Calculated properties

Cu2P, film with its surfaces parallel to the (111) planes, approx. thickness 12 Å, Au instead of the outermost Cu by HISS+SOC (remark: doubtful) → work function 4.63 eV
Ni2CuAl (space group I4/mmm), (100) surface, film thickness 5.6 Å by DFT (r2SCAN) → density of states within about 0.2 eV of the Fermi level 0.421 states/eV per atom
ordered Cd0.2Hg0.8S0.2Se0.8 (space group I-4m2), (100) surface, film thickness 8.6 Å by DFT (r2SCAN) → surface energy 0.22 J/m2
TiS3 (space group P21/m), Al substituting for Ti, 1 in 8 by rVV10 → substitution energy 2.41 eV
RhZnBi4 (space group P4/mmm) by DFT-PBEsol → volume 26.0 Å³/atom
WRh8 (space group I4/mmm), (110) surface, film thickness 11.4 Å by DFT-PBEsol → surface energy 2.66 J/m2
Sr2Ni3, (110) film, about 9 Å thick, with Ca for the outermost Sr by DFT (r2SCAN) → density of states within about 0.2 eV of the Fermi level 0.886 states/eV per atom
Ti2InN (space group R3m) by DFT (r2SCAN) → lattice constant a 3.058 Å, lattice constant c 21.20 Å